We ran rev-vdW-DF2 on the reaction Ru(acac)2(CO)2* → Ru(acac)2(CO)* + CO* on Ru/Si-terminated CsCl-type RuSi(110) (acac: acetylacetonate) (remark: this method missed its lab check) and found that its activation barrier from the adsorbed reactant is 0.41 eV. We ran r²SCAN on an In atom (bonded to 5 O; 2.97 Å from the defect) at two interstitial H from a split H2 (charge 0; as one H on metal and a hydroxyl; the metals nearest to either H are Zn at 1.7 Å, Zn at 2.0 Å, In at 2.5 Å, In at 2.6 Å and In at 2.6 Å) in a-InGaZnO (In:Ga:Zn = 5:1:3) (remark: such values missed their lab check, which had only other elements; a learned potential made the glass) and found that its quadrupole coupling C_Q of ¹¹⁵In is 125 MHz and its field-gradient asymmetry η is 0.14. We ran rev-vdW-DF2 on the reaction Pt(CH2CHCH2)2* → Pt(CH2CHCH2)* + CH2CHCH2* on Si-terminated PtSi(011) (axes b < a < c) precovered with 5.7 I per nm² (1.58 nm² cell) (remark: this method missed its lab check on clean surfaces' barriers; the surface itself rearranges; the layer rearranges into a higher form than its reference, and a lower one may exist; an adsorbed state may be short-lived) and found that its activation barrier from the adsorbed reactant is 0.27 eV. When the gas-phase ion-pair formation e⁻ + Zr(OMe)4(NHMe2) → Zr(OMe)4⁻ + HNMe2⁺ + e⁻ is calculated with r²SCAN-D4//ωB97X-D3(BJ) (remark: not checked against measurements), the thermochemical threshold energy at 0 K is 8.99 eV. When a Mo atom (bonded to 2 O and 2 Cl, and to F of the surface) of intact adsorbed MoO2Cl2 on AlN(0001) slab with three F adatoms per four first-layer Al atoms (coverage 1.00 per nm²) is calculated with r²SCAN+rVV10 (remark: the slab has an unscreened polarization field; a bond of the surface opens), the shortest bond length Mo-O is 1.73 Å, the longest bond length Mo-O is 1.74 Å, the shortest bond length Mo-Cl is 2.19 Å, the longest bond length Mo-Cl is 2.22 Å, the bond length Mo-F (to the surface) is 2.27 Å and the height above the adsorbate-free surface's top heavy atom is 1.1 Å. When gaseous WCl5(OSiMe3) (name: pentachloro(trimethylsiloxo)tungsten) is calculated with ωB97M-V//ωB97X-D3(BJ), the Cl 3p share of the orbital emptied by vertical ionization is 99 % and the root-mean-square radius of the orbital emptied by vertical ionization is 2.1 Å. We ran rev-vdW-DF2 on r²SCAN+rVV10 geometries on one lead atom on an unsupported 1T-HfS2 monolayer with two sulfur vacancies, one on each side, at the closest possible distance (remark: the same calculation in r2SCAN+rVV10 missed its lab check) and found that its binding energy (at its deepest site, against the free atom, positive if bound) is 2.84 eV, its energy relative to the free atom (at the transition state for passing through) is -1.53 eV, its energy relative to an adatom on the pristine sheet (at its deepest site) is -0.67 eV and its energy relative to an adatom on the pristine sheet (at the transition state for passing through) is 0.65 eV. We ran r²SCAN+rVV10//rev-vdW-DF2 on CH3OH* → CH3* + OH* on CO/Ru(0001) (CO precoverage = 5.9 nm⁻²) (1.02 nm² cell) (remark: not checked against measurements) and found that its reaction energy (each species adsorbed separately) is -0.90 eV. We ran HSE on Pd incorporated on the Ga sublattice (Pd(Ga)) in beta-Ga2O3 (C2/m, no. 12) (charge -1, spin 1, on the Ga site with 6 O at a mean 2.00 Å, about Cs symmetry, nucleus: Ga with 4 O at 1.84 Å, 3.29 Å from the atom with the most spin) (remark: the sign means little, as η is near 1) and found that its quadrupole coupling eQVzz/h of ⁶⁹Ga is -21.2 MHz and its field-gradient asymmetry η is 0.96. When an ordered monolayer of the carboxylic acid C12H25NO2 (R-COOH → RCOO* + ½ H2, R = 11-aminoundecyl) on bare Pt(111) (5 molecules per nm², 1 per cell) is calculated with rev-vdW-DF2 (remark: not checked against measurements), the reaction energy per molecule (from the uncoated surface and the gas, negative if favourable) is -1.18 eV, the reaction energy per area (from the uncoated surface and the gas, negative if favourable) is -5.9 eV/nm² and the work function of the uncoated surface is 5.98 eV. When a near-interface H interstitial at SiO2 on GaN(1-100) (0.9 Å into the amorphous SiO2 from interface 2, bonded to 1 O at charge +1, bonded to 1 Si at charge -1) is calculated with HSE (remark: one site in one model; its depth differs with its charge), the net spin moment (charge state -1) is 0.00 μB, the length of the H atom's shortest bond, to Si (charge state -1) is 1.468 Å and the intrinsic atomic orbital (IAO) charge of the H atom (charge state -1) is -0.19 e. We ran HSE on interstitial Pt (Pt(i)) in rhombohedral BaTiO3 (remark: this charge state isn't settled) and found that its distance from the Pt atom to its nearest neighbour, O (charge +6) is 1.87 Å, its distance from the Pt atom to its nearest neighbour, O (charge +4) is 1.91 Å, its distance from the Pt atom to its nearest neighbour, O (charge +3) is 1.91 Å, its distance from the Pt atom to its nearest neighbour, O (charge +2) is 2.01 Å and its distance from the Pt atom to its nearest neighbour, O (charge +1) is 2.01 Å. We ran r²SCAN+rVV10 with HSE06 band edges on Ga incorporated on the Ge sublattice (Ga(Ge)) in triclinic ordered GeSe0.75S0.25 (P-1, no. 2) (an ordered alloy, on the 2i site with 1 S + 2 Se neighbours at a mean 2.53 Å, in the growth that favours it most, with chemical potentials relative to the elements of -1.14 eV for Ga and 0 eV for Ge) (remark: not checked against measurements) and found that its formation energy with Fermi level at valence band top (charge +1) is 0.88 eV, its formation energy with Fermi level at valence band top (charge 0) is 1.17 eV, its formation energy with Fermi level at valence band top (charge -1) is 1.65 eV and its formation energy with Fermi level in mid gap is 0.92 eV. We ran DD-PBE0 on the Cl_O defect in amorphous InGaZnO4 with a low mass density of 5.53 g cm⁻³ (mean over sites) (remark: a learned potential made the glass; not checked against measurements; a lower hop is often missed; one hop doesn't show how mobile it is; the sites that gave a value needn't be typical) and found that its lowest single-hop barrier (charge +1, Cl moves to another place) is 0.99 eV. When interstitial W (W(i)) in zinc-blende Si0.5Ge0.5 (an ordered alloy, charge +1, spin 1/2, about C3v symmetry, nucleus: Si with 4 Ge at 2.39 to 2.41 Å, 4.6 Å from the atom with the most spin, mean of 6 alike) is calculated with DD-PBE0 on HSE06 geometries (remark: sensitive to the k-mesh; the isotropic part lacks core polarization), the isotropic ²⁹Si hyperfine coupling a is 3.08 MHz and the axial ²⁹Si hyperfine coupling b (A∥ = a + 2b) is 0.27 MHz. When regular Al–O bond, near-interface, Al2O3 on GaN(0001) (1.1 Å into the amorphous Al2O3 from interface 2, the N face, (000-1), of GaN against Al2O3, total charge 0, reaction: among the atoms of Al-O + HF, a step that breaks Al-O and O-H and forms Al-O and O-H) is calculated with r²SCAN (remark: one path at one site in one model; not checked against measurements), the energy of the initial state relative to the neutral site alone and HF in the gas is -0.14 eV and the energy of the final state relative to the neutral site alone and HF in the gas is 0.25 eV. We ran PBEsol ΔSCF on r²SCAN+rVV10 geometries on an N atom (in N2, which has no bond to the surface; bonded to N; one of 2 alike) of reacted N2O (split into N2 (with no bond to the surface) and O (on Si)) on Si(100)-(2×1) slab with one NH2 at the same end of every dimer in a row and one H at the opposite end (coverage 0.85 per nm²) (remark: other products may be lower; less sure, as electrons probably drifted into a level that the hole pulls down; a charge-transfer final state, so the main line may lie higher) and found that its core-level N 1s binding energy (from the vacuum level of the adsorbate-free surface, calibrated to one measured line) is 405.37 eV. When the reaction Cu(P(CH3)3)(acac)* → Cu(acac)* + P(CH3)3* on Al-terminated θ-CuAl2(001) precovered with 15.9 Al per nm² (1.83 nm² cell, acac: acetylacetonate) is calculated with r²SCAN+rVV10//rev-vdW-DF2 (remark: the same calculation in rev-vdW-DF2 missed its lab check on clean surfaces' barriers; an adsorbed state may be short-lived), the activation barrier from the adsorbed reactant is 0.53 eV. We ran r²SCAN+rVV10 on the reaction Hf(PMe3)* + 4 F* → Hf vacancy + HfF4(PMe3)(g) at a top Hf atom (originally bonded to 6 F; already out on the surface, 6.3 Å from its lattice site) on fluorinated monoclinic HfO2(-111) surface at a F coverage of 18.3 nm⁻² (in a rebuilt form of the surface, 1.31 nm² cell) (remark: not checked against measurements; a state may be metastable; the surface has many rebuilt forms, and lower ones may exist; the surface is metastable, as it has a lower form) and found that its desorption energy of the etch product is 3.39 eV. We ran HSE on Sb on Y's site in cubic Y2O3 (Ia-3) (on the Y site with 6 O neighbours at a mean 2.28 Å, net spin 0 μB at charge -2 and 1 μB at charge -3) (remark: it has rearranged away from the named sites; one charge is never the lowest (negative U); one vibration describes it poorly; from an extrapolated curve; such values missed their lab check) and found that its Huang Rhys factor (charge -3, from the geometry of charge -2) is 89. When an O atom (bonded to 2 Ga and 1 Zn; 3.10 Å from the defect) (the lower in coupling of 2 such) at interstitial H (charge +1; as a hydroxyl; nearest metals Zn at 2.4 Å, Ga at 2.4 Å, Ga at 2.6 Å, Zn at 2.6 Å and Ga at 2.8 Å) in amorphous Ga-Zn oxide (Ga:Zn = 2:1) is calculated with LAK on r²SCAN geometries (remark: such values missed their lab check; a learned potential made the glass; includes a lasting rearrangement of the glass), the quadrupole coupling C_Q of ¹⁷O is -5.38 MHz. We ran r²SCAN+rVV10 on Ta(NMe2)5 adsorbed on bare monoclinic HfO2(001) (coverage 0.95 per nm², intact) (remark: partly dissociated, with a bond stretched by over 18%; the clean slab may have lower forms; at best metastable, as a reacted form is lower in r2SCAN+rVV10) and found that its deformation energy of the surface is 0.88 eV, its deformation energy of the adsorbate is 2.61 eV, its interaction energy of the deformed adsorbate and surface is -6.08 eV and its nonlocal dispersion term of the adsorption energy is -1.19 eV. We ran ωB97X-D3(BJ) on the WBr2F3 + HF → WBrF4 + HBr protolysis transition state in the gas phase (doublet path) and found that its magnitude of the imaginary frequency is 672 cm-1, its total Hirshfeld charge on the first reactant's atoms is 0.05 e and its net spin population on the first reactant's atoms is 0.96. When the reaction 3 Ni(Me-amd)2(g) + SiHCl3(g) → Ni3Si(s) + 6 CH3NCCH2(g) + 6 HCN(g) + 8 H2(g) + 3 HCl(g) (Me-amd: N,N'-dimethylacetamidinate) is calculated with r²SCAN+rVV10//rev-vdW-DF2 (remark: this method missed its lab check, putting depositions too far uphill), the electronic reaction energy is 21.17 eV, the reaction free energy with each gas at 1 bar (200 °C) is 5.13 eV, the reaction free energy with each gas at 1 bar (300 °C) is 2.37 eV and the reaction free energy with each gas at 1 bar (400 °C) is -0.41 eV. When lone V atom on a free-standing 1H-MoS2 sheet, one layer thick, with Re substituting for one Mo is calculated with HSE06+rVV10 on r²SCAN+rVV10 geometries (remark: the same calculation in r2SCAN+rVV10 missed its lab check), the energy relative to the free atom (at the transition state for passing through) is -1.11 eV and the energy relative to an adatom on the pristine sheet (at the transition state for passing through) is 0.90 eV. When the reaction Zn-O + H2O → Zn-OH + H-O of one molecule with one Zn-O bond in glassy ZnSnO3 (at one 2.06 Å bond picked as typical, with the attacked Zn bonded to 5 O, and the leaving O to 2 Sn and 2 Zn at angles of 104°, 109° and 110° to the bond, before the molecule comes) is calculated with r²SCAN+rVV10 (remark: a learned potential made the glass), the Bader charge of the attacked Zn is 1.31 e and the Bader charge of the leaving O is -1.28 e. When an H atom (of a hydroxyl; nearest O at 0.971 and 2.45 Å; its O has In at 2.24 Å (which has 6 O), In at 2.37 Å (6 O), In at 2.46 Å (6 O)) at interstitial H (charge +1; as a hydroxyl; nearest metals In at 2.7 Å, Zn at 2.7 Å, In at 2.8 Å, In at 2.9 Å and In at 3.2 Å) in non-crystalline In-Zn oxide of metal composition In:Zn = 5:1 is calculated with HSE06 on r²SCAN geometries (remark: such values missed their lab check, which had only other elements; a learned potential made the glass; includes a lasting rearrangement of the glass), the quadrupole coupling C_Q of ²H is 0.292 MHz and the field-gradient asymmetry η is 0.02. We ran r²SCAN+rVV10 on Nb_5 on TiN(111):NH, with NH in all sites of the next N layer (lowest form found, unreacted with the surface) (remark: this method missed its lab check; a much lower form may have been missed; a larger cell may hold a lower, longer shape; rests on an intact structure that is metastable against reacting with the surface; an idealized termination; the flat form isn't level) and found that its binding energy per atom against isolated adatoms (positive if bound) is 0.42 eV, its energy to detach one atom as an isolated adatom is 0.12 eV, its energy per atom relative to the bulk metal is 1.94 eV, its binding energy per atom against free atoms (positive if bound) is 4.82 eV and its energy to split into adsorbed clusters of 3 and 2 atoms is 0.37 eV. When an O atom (neighbours Ga at 1.80 Å (which has 4 O), Zn at 1.89 Å (4 O), In at 2.05 Å (5 O)) in a-InGaZnO (In:Ga:Zn = 1:2:1) (defect-free, quenched sample 5, rearranged to a lower form, 1 eV broadening, energy scale calibrated to ZnO's measured peak) is calculated with LAK with a full core hole on r²SCAN geometries (remark: such values missed their lab check; a learned potential made the glass), the onset of the O K-edge absorption (where the cross-section reaches 0.25 Mb) is 531.95 eV, the centroid of the O K-edge absorption (over 528 to 548 eV) is 538.79 eV, the peak energy of the O K-edge absorption (1st of 2 peaks) is 534.6 eV and the peak energy of the O K-edge absorption (2nd of 2 peaks) is 538.8 eV. When the abstraction reaction SiH(CH3)3 + NH2 → SiH(CH2)(CH3)2 + NH3 in the gas phase is calculated with transition-state theory with Eckart tunneling on CCSD(T)//ωB97X-D3(BJ) (remark: this method's rates of abstraction were about tenfold off measurements), the log10 of the rate constant in cm³ molecule⁻¹ s⁻¹ (100 °C, high-pressure limit) is -17.1, the log10 of the rate constant in cm³ molecule⁻¹ s⁻¹ (200 °C, high-pressure limit) is -16.4, the log10 of the rate constant in cm³ molecule⁻¹ s⁻¹ (300 °C, high-pressure limit) is -15.8 and the log10 of the rate constant in cm³ molecule⁻¹ s⁻¹ (400 °C, high-pressure limit) is -15.4. When a shorted capacitor of polar (Pca21) Hf0.5Zr0.5O2 (111) between Ru(0001) electrodes (6 cation planes thick, ordered alloy, hcp Ru strained to fit the film, abrupt single-domain model, polarization counted from cubic fluorite, with Nb in place of the metal of the electrode's first plane at its top interface, polarized away from the top interface) is calculated with r²SCAN+rVV10 (remark: not checked against measurements), the shift of the top interface's electron barrier from the unmodified interface's is -0.85 eV. When a freestanding 1.48 nm (11-20) film of trigonal Pd2Al3 (P-3m1, no. 164) (7 atomic layers, 300 K, current along [1-100]) is calculated with PBEsol on rescaled r²SCAN geometries (remark: not checked against measurements), the ballistic conductance per width (Fermi level shifted by -0.2 eV) is 9.93 G₀/nm, the ballistic conductance per width (Fermi level shifted by -0.1 eV) is 10.4 G₀/nm, the ballistic conductance per width (Fermi level shifted by +0.1 eV) is 9.50 G₀/nm and the ballistic conductance per width (Fermi level shifted by +0.2 eV) is 9.80 G₀/nm.